[optB88-vdW//rev-vdW-DF2] dissociation step *CH2C → *CH2 + *C on the (0001) facet of Co (remark: the same calculation in rev-vdW-DF2 missed its lab check): reaction barrier measured from the adsorbed reactant = 1.53 eV
[vdW-DF2] adsorbed Cl2 on clean Pnma NiSi(010), with b the shortest cell edge, coverage 0.89 per nm², reacted: split into 2 × Cl (on Si), 1 Cl-Cl bond opened (remark: the thin slab distorts; the surface is metastable, as it has a lower form): closest bonding distance of adsorbate Cl to surface Si = 2.14 angstrom
[r2SCAN meta-GGA] hexagonal VSi2 (#180) (remark: not checked against measurements): bulk ballistic G/A along [0001] (T = 300 K) = 0.403 ×10¹⁵ S/m²
[transition-state theory on rev-vdW-DF2//r²SCAN+rVV10] amorphous TiO2 with 4.1 OH per nm², reaction C4H10O3P* + H2 → BuPO3H2 + H* at a full inhibitor layer of butylphosphonic acid (bound by BuPO3H2 + OH* → PC4H10O3* + H2O; 3.4 per nm²), 1.46 nm² cell, gas at 10 Pa (remark: r2SCAN+rVV10 missed its lab check on layers' densities and losses; one patch of a glass that a learned potential made): Ea,des of the gaseous product at 250 °C (Arrhenius) = 1.28 eV, base-10 logarithm of the product desorption rate constant in s⁻¹ at 250 °C = 8.4